First-principles data

[r²SCAN] CaIrPtGe2 (space group P4/nmm, tetragonal): ρλ along the worst axis = 37.9 ×10⁻¹⁶ Ω m²
[r²SCAN] Sc3RuIr2 (space group P-3m1, trigonal): cell volume per atom = 16.4 Å^3/atom
[r²SCAN+rVV10] Rb3Ho3PaS8 (space group R-3m): ΔH_f = -2.12 eV/atom
[r²SCAN+rVV10] NaAlBr4 (space group Pnma, orthorhombic): ΔH_f = -1.47 eV/atom
[r²SCAN] La2ScPd9 (space group P4/mmm): shear modulus of elasticity = 49.3 GPa, Young's modulus E = 131 GPa, Poisson coefficient = 0.33, D_calc = 10.1 g/cc, bulk modulus = 129 GPa, universal anisotropic index = 0.10
[r²SCAN] MgCoIrGa (space group F-43m): modulus of the Co atomic spin moment with SO coupling = 1.34 μB
[r²SCAN+rVV10] Sr3Au4Sb2 (space group C2/m): ΔH_f = -0.89 eV/atom
[r²SCAN+rVV10] Sn(SCN)2 (space group P-1): shear modulus of elasticity = 8.4 GPa, Young's modulus E = 21.5 GPa, Poisson coefficient = 0.28, D_calc = 2.86 g/cc, bulk modulus = 14.0 GPa, universal anisotropic index = 3.4
[r²SCAN+rVV10] Sb3Te2Se2 (space group C2/m, monoclinic) (remark: metallic, and in good metals electrons carry most of the heat): bulk modulus divided by modulus of rigidity = 3.13, P-wave velocity V_P = 2.82 km s⁻¹, transverse sound velocity = 1.33 km s⁻¹, average sound velocity = 1.50 km s⁻¹, Debye temperature (Θ_D) = 143 K, theoretical minimum κ_L = 0.31 W/m·K
[r²SCAN] Y2SiB3 (space group Fmmm, orthorhombic): Y-4d N(E_F) per eV per Y atom = 0.51, Si-3p N(E_F) per eV per Si atom = 0.082, B-2p N(E_F) per eV per B atom = 0.097
[r²SCAN] TiVZn4 (space group P4/mmm, tetragonal): mean Bader effective charge Q_B of Ti = 0.98 e, mean Bader effective charge Q_B of V = 0.66 e, mean Bader effective charge Q_B of Zn = -0.41 e
[r²SCAN] Np2C3 (space group I-43d, cubic): ΔH_f = -0.30 eV/atom
[r²SCAN] Zr4Ag3Au (space group P4mm, tetragonal): cell volume per atom = 19.9 Å^3/atom
[r²SCAN] VCoAl2 (space group P4/mmm, tetragonal): reflectance at 450 nm = 44 %, reflectance at 550 nm = 47 %, reflectance at 633 nm = 55 %, reflectance at 650 nm = 55 %
[r²SCAN] YInAl (space group P-6m2, hexagonal): d_NN(In–Al) = 2.71 Å, d_NN(Y–In) = 3.26 Å
[r²SCAN] Gd2YPt2CuIn3 (space group Amm2, orthorhombic): occupation n_5p per In atom = 2.3, centre of gravity of the occupied In 5p states with respect to the Fermi energy = -2.60 eV